Calculated properties

(101)-oriented alpha-cristobalite SiO2 with 4.9 Q3 Si-OH surface sites per nm², band of the bend of OH bonded to Si and Zr (mixed with the Si-O stretch of OH bonded to Si; one mode per cell) at the reacting site before the step Zr-O-H* + Hf(NMe2)4 → Zr-O-Hf(NMe2)3* + HNMe2 (earlier: ZrCl4 binds at O-H and loses Cl as HCl, then H2O replaces the grafted group's Cl with OH, releasing HCl (three times)), 1.6 nm² per periodic cell by rev-vdW-DF2 (remark: such values missed their lab check in r2SCAN+rVV10) -> harmonic frequency 963 cm⁻¹
p(2×2) buckled-dimer model of the bare Si0.5Ge0.5(100) surface, one impact of a neutral 50 eV Ar atom, incident along the normal, aimed at a point 0.1 Å from the highest atom, which is Ge, on a line that passes 0.09 Å from Ge at the top and 1.84 Å from Ge 1.7 Å below the top, slab at 0 K by r²SCAN molecular dynamics (remark: the slab is thin for this impact; one trajectory, not a mean) -> kinetic energy of the atoms remaining in or on the target in the last MD frame (466 fs) 3.49 eV, rise in the system's potential energy when the run ends at 466 fs 12.93 eV, energy extracted by the damping forces emulating the rest of the solid over the whole 466 fs run 21.39 eV
silicon, nearest-neighbor S_{Si}–Sb_{Si} pair, charge 0, spin 1/2, about C3v symmetry, nucleus: Si with 4 Si at 2.35 to 2.36 Å, 3.86 Å from the atom with the most spin, mean of 3 alike by HSE06 (remark: the cell is far too small for this state) -> site spin magnetisation (Voronoi-cell integration) 0.010 electrons, spin-up minus spin-down s occupation in the atom's PAW sphere 0.002 electrons, site-projected net spin of p character (PAW sphere) 0.001 electrons
a-InGaZnO4 with 6.9 surface OH sites per nm², band of the O-H stretch of OH bonded to Ga (one mode per cell) at the reacting site before the step O-H* + AlMe3 → O-AlMe2* + CH4, 1.2 nm² per periodic cell by PBEsol (remark: not checked against measurements; one small patch, and a learned potential made the glass) -> out-of-plane IR intensity per cell 12 km/mol
clean (110) surface of InP, etch step *InBr + Br2(g) → *InBr-Br + Br (on 1 P), where Br is shared with In (Br2 splitting its Br-Br bond; once the site has reacted with 1 Br2), 1.47 nm² slab cell by r²SCAN+rVV10 (remark: not checked against measurements) -> E_ads before reaction (negative = bound) -1.04 eV, energy of reaction, separated reactants to product -1.92 eV
interstitial O at the Σ11 (113)[1-10] symmetric tilt grain boundary in fluorite NiSi2, one solute atom per 0.72 nm² by r2SCAN (remark: not checked against measurements; it's nearly two separate defects in one place; the fracture surfaces are metastable; the cut leaves faces that lie above the crystal's plain ones) -> solute-induced change in the work of separation per solute atom in the Rice-Wang model, lowest-energy site on either fracture surface (negative = embrittling) -0.39 eV, ΔW_sep (solute at its lowest-energy fracture-surface site) -0.09 J/m^2
pristine rutile SnO2(110), etch step *OH + *OH → *O + H2O(g) (H2O forming from OH and a neighbouring OH; once the site has reacted with 2 HBr), A_cell = 1.29 nm² by RPBE//r²SCAN+rVV10 (remark: not checked against measurements; a higher saddle may lie on the way; includes a rearrangement after desorption; sensitive to the slab's thickness; the initial surface may have a lower form) -> overall reaction barrier, taken as the greatest climb from any state to a later one on the energy profile including desorption 2.07 eV
clean (110) surface of InAs, etch step (*As)2(*AsBr)InBr → the surface without it + InBr(g) (InBr leaving; once the site has reacted with 1 Br2), 1.57 nm² slab cell by RPBE//r²SCAN+rVV10 (remark: not checked against measurements) -> reaction energy to the separated products 1.14 eV
the gas-phase protolysis Rh(EtCp)(cod) + HI → Rh(cod)I + EtCpH, EtCpH: 1-ethylcyclopentadiene, cod: 1,5-cyclooctadiene by PW6B95-D3(BJ)//ωB97X-D3(BJ) (remark: the same calculation in ωB97M-V missed its lab check on activation energies; the saddle lies below the separated products) -> enthalpy barrier at 298 K with respect to the free reactants on the singlet potential energy surface 32.3 kJ/mol
diffusion of the pair of substitutional Cl and a vacancy on Ru sites along the coincidence interface of RuAl(110) with Ti-terminated TiN(111), 13:21 lattice match, 11.3° rotation, strains of 1.7% and -1.2% in TiN by PBEsol (remark: the same calculation in r2SCAN missed its lab check; an idealized interface) -> defect formation energy at the boundary minus that of the same defect in bulk RuAl -2.25 eV
aqueous conversion of [Ca(C4H4O6)(OH)(H2O)4]⁻ (distorted octahedral, singlet, ligand bound by 1 carboxyl O, protonated at alcohol O ×2) to [Ca(C4H3O6)(H2O)4]⁻ (capped trigonal prismatic, singlet, ligand bound by 1 alcohol O, 1 alcohol OH and 1 carboxyl O, protonated at coordinated alcohol O), balanced by liquid water; ligand, in any protonation state: L-tartrate by LC-ωPBE-D3(BJ)/SMD//B3LYP-D4 with no outer waters (remark: not checked against measurements) -> standard Gibbs energy change (ΔG°, 25 °C) -3.8 kJ/mol
fluorinated m-HfO2(001) with 7.6 bridging F/nm², surface Hf atom (bonded to 4 O and 2 F, and to O of the adsorbate; 1.1 Å below the adsorbate-free surface's top heavy atom) beside intact adsorbed CO2, surface coverage 0.95 nm⁻² by r²SCAN+rVV10 (remark: one of several forms of this termination; the surface is metastable, as it has a lower form) -> shortest Hf-O bond distance 1.93 Å, maximum Hf–O bond length 2.21 Å, shortest Hf-F bond distance 2.10 Å, maximum Hf–F bond length 2.17 Å, bond length between surface Hf and adsorbate O 2.43 Å
oxygen vacancy near the a-La2O3/a-SiO2 interface, 6.1 Å into the a-La2O3 layer from interface 1, bonded to 4 La, E_F at E_V(a-La2O3), reference: O2 molecules by HISS (remark: one site in one model; includes a wider rearrangement of the stack; not checked against measurements) -> defect formation energy in charge state 0 6.27 eV, defect formation energy in charge state -1 10.73 eV
the aqueous equilibrium [Au(C3H3O4)(OH)]⁻ ⇌ [Au(C3H2O4)(OH)]²⁻ + H⁺, ligand, in any protonation state: malonate by DLPNO-CCSD(T)/CBS//B3LYP-D4 plus ωB97M-V/SMD solvation with no outer waters and a literature proton hydration energy (remark: the same calculation in ωB97M-V/SMD missed its lab check; the method's mean absolute error on like measurements is 4.4 log units) -> −log K_a at 25 °C 9.9
the aqueous cleavage of the Si-C bond of Si(OH)2F-CH2SiH3 (a cluster model of SiC or SiCO) by water (helped by ethylenediamine), 3 further explicit waters, etchant at 1 mol/L, associative path by ωB97M-V/SMD//B3LYP-D4 (remark: this method missed its lab check) -> Δ‡G at 25 °C (greatest increase from the reactants or any preceding local minimum) 119.1 kJ/mol, log₁₀(k_TST/s⁻¹) per bond (25 °C, [etchant] = 1 M) -8.1, base-10 logarithm of the second-order rate constant per bond in L/(mol·s) from the Eyring equation at 25 °C and infinite dilution -8.1
an antiparallel bilayer of MgCl2 on SnS2 in AbC CbA stacking, sites lettered from the bottom, anions in capitals, strained to a common lattice by r²SCAN+rVV10 (remark: not checked against measurements) -> relative energy ΔE (reference: AbC AcB stacking) 53.26 meV per unit cell, perpendicular distance between facing atomic planes of neighbouring layers 3.739 Å, electrostatic potential of the top vacuum region relative to the bottom one 33.2 mV